{"formula": "CuAsSe", "sg": "Pnma", "xc": "r2SCAN meta-GGA", "density of states within about 0.4 eV of the Fermi level [states/eV per atom]": 0.129}
{"formula": "rhombohedral InGa2Al3As6", "sg": "R3, rhombohedral", "case": "substitutional germanium on the arsenic site (site 3 of 4), 1 in 24", "xc": "TASK", "theoretical widest gap near the Fermi level [eV]": 1.700, "theoretical gap between filled and empty levels [eV]": 0.000}
{"formula": "orthorhombic Co5CuAl6", "sg": "Cmmm, orthorhombic", "xc": "EAM (force field)", "volume [Å³/atom]": 13.2}
{"formula": "V2Si2O7", "sg": "Fd-3m", "case": "N substituting for O (next to 2 Si), 1 in 28", "xc": "r2SCAN meta-GGA", "net spin moment of the cell [μB]": 15, "largest spin moment on one atom [μB]": 1.689}
{"formula": "TlGaO2", "sg": "Ima2", "case": "neutral Ar interstitial, 32-atom cell", "xc": "HSE06 hybrid DFT", "theoretical widest gap near the Fermi level [eV]": 2.666, "theoretical gap between filled and empty levels [eV]": 2.666}
{"formula": "orthorhombic MgPdF4", "sg": "Cmmm, orthorhombic", "xc": "HSE06 hybrid DFT", "remark": "doubtful", "theoretical smallest direct gap [eV]": 1.018}
{"formula": "rhombohedral Nb2Co3Zn2", "sg": "R-3m, rhombohedral", "case": "(0001) surface plane, 6.3 Å film", "xc": "DFT (PBEsol)", "theoretical band gap [eV]": 0.00}
{"formula": "orthorhombic Zr3N2", "sg": "Immm, orthorhombic", "case": "(010) surface plane, 9.0 Å film", "xc": "r2SCAN+SOC", "work function [eV]": 3.11}
{"formula": "tetragonal BaWO4", "case": "substitutional lead on the tungsten site, 25% Pb", "xc": "optB88-vdW", "net spin moment of the cell [μB]": 2, "largest spin moment on one atom [μB]": 0.465}
{"formula": "KRuO3", "sg": "R-3m", "case": "Ir substituting for Ru, 1 in 8", "xc": "r2SCAN meta-GGA", "lattice constant a [Å]": 5.369, "lattice constant c [Å]": 17.10, "mean distance from the doped site to its 6 nearest neighbours [Å]": 1.962, "change in volume per atom [%]": 0.334}
{"formula": "hexagonal Co5Ni", "sg": "P-62m, hexagonal", "xc": "DFT (PBEsol)", "density of states within about 0.4 eV of the Fermi level [states/eV per atom]": 0.928, "spin polarisation near the Fermi level [%]": -51.10, "largest spin moment on one atom [μB]": 1.656}
{"formula": "tetragonal Mg4HgSeTe4", "sg": "I-4, tetragonal", "xc": "r2SCAN meta-GGA", "remark": "doubtful", "volume [Å³/atom]": 32.4}
{"formula": "monoclinic SnGe3SSe3", "sg": "Pm, monoclinic", "xc": "DFT (PBEsol)", "density [g/cm³]": 5.619, "mean distance to the nearest neighbour [Å]": 2.639, "lattice constant a [Å]": 4.043, "lattice constant b [Å]": 7.870, "lattice constant c [Å]": 5.625, "β of the conventional cell [°]": 90.60}
{"formula": "tetragonal CdZn4S4Se", "sg": "I-4m2, tetragonal", "case": "substitutional phosphorus on the selenium site, 1 in 5", "xc": "r2SCAN meta-GGA", "lattice constant a [Å]": 3.887, "lattice constant c [Å]": 27.99, "mean distance from the doped site to its 4 nearest neighbours [Å]": 2.302, "change in volume per atom [%]": -0.524}
{"formula": "BeTi", "sg": "Pm-3m", "case": "Cu substituting for Ti, 1 in 32", "xc": "r2SCAN+rVV10", "substitution energy [eV]": 1.00}
{"formula": "Co2P2O7", "sg": "C2/m", "case": "(110) surface, 5.0 Å film", "xc": "HSE06 hybrid DFT", "mean distance to the nearest neighbour [Å]": 1.620, "distance between the film's outermost nuclei [Å]": 3.930, "shortest distance between two atoms [Å]": 1.513}